First-principles data

When the (010) face of HfSnGe₂O₈ in Imm2, #44 (film thickness 9.9 Å) is calculated with r²SCAN+D3(BJ), the surface energy σ is 1.35 J/m². We ran DFT-PBEsol on the Pd_Cu defect (next to 5 In and 9 Ni) in Ni₅Cu₃In₄ in P3m1, #156 (1/9 substitution) and found that its substitution energy E_sub is -0.60 eV. We ran SG4 on the (001) face of beta-SrHN (film thickness 11.1 Å) and found that its conduction band minimum below the vacuum level is 1.07 eV. We ran DFT-r2SCAN on ordered Cs₁.₇₅K₀.₂₅CdPb in Cm, #8 (intermediate defect pair) and found that its calculated largest energy gap near the Fermi level is 0.417 eV and its calculated highest occupied to lowest unoccupied eigenvalue gap is 0.417 eV. When Sc₃AsTe in P2₁/m, #11 is calculated with DFT-r2SCAN, the unit-cell edge length a is 6.508 Å, the lattice constant b is 3.976 Å, the unit-cell edge length c is 8.800 Å, the density is 4.946 g cm⁻³, the average nearest-neighbor distance is 2.796 Å and the interaxial angle β in the conventional cell is 95.82 deg. When Hg₂Zn₅Te₇ in Cm, #8 is calculated with DFT-HSE06, the calculated largest energy gap near the Fermi level is 1.342 eV and the calculated highest occupied to lowest unoccupied eigenvalue gap is 1.342 eV. We ran DFT-r2SCAN on S substituting for O in TlSbO3 in R-3 (1 in 18) and found that its unit-cell edge length a is 5.395 Å, its unit-cell edge length c is 22.84 Å, its mean distance between the dopant and its 2 nearest neighbours is 2.457 Å and its lattice volume change on a per-atom basis is 4.197 %. We ran PET-OMat-S (machine-learned potential) on the (100) face of TaRhNiZn in I4̄m2, #119 (film thickness 5.8 Å) and found that its surface energy σ is 2.11 J/m². We ran DFT-r2SCAN on ordered ZnSe₀.₁₂₅Te₀.₈₇₅ in Pmm2, #25 and found that its median photon energy hν for optical transitions is 4.948 eV. When a (112̄0)-oriented slab of PdAgSn₂ (approximately 10 Å thick, with Ga on the outermost Sn sites) is calculated with HSEsol, the density of states within about 0.2 eV of the Fermi energy is 0.396 states/eV per atom. We ran TASK on a two-dimensional crystal of Sb₂STe₂ (remark: doubtful) and found that its conduction band minimum below the vacuum level is 4.02 eV. We ran DFT-r2SCAN on the neutral Ru_Li defect in LiRuO₃ in C2/m, #12 (30-atom host supercell) and found that its avg. 1NN radial relaxation around the defect (+ outward, − inward) is -0.103 Å and its maximum change in position of a host atom is 0.190 Å. When Na₂CdGeO₄ in I4̄, #82 is calculated with MS1, the calculated largest energy gap near the Fermi level is 2.629 eV and the calculated highest occupied to lowest unoccupied eigenvalue gap is 2.629 eV. We ran DFT-HSE06 on the (100) face of W₈Cr in I4/mmm, #139 (film thickness 9.4 Å) and found that its density of states within about 0.2 eV of the Fermi energy is 0.549 states/eV per atom. When the neutral Mo_W defect in W₂MoSe₂Te₄ in P6̄m2, #187 (36-atom host supercell) is calculated with r²SCAN+rVV10, the avg. 1NN radial relaxation around the defect (+ outward, − inward) is -0.003 Å and the maximum change in position of a host atom is 0.007 Å. When the (010) face of Sc₂BiSbO₈ in Cmmm, #65 (film thickness 3.5 Å) is calculated with DFT-PBEsol, the surface energy σ is 0.95 J/m².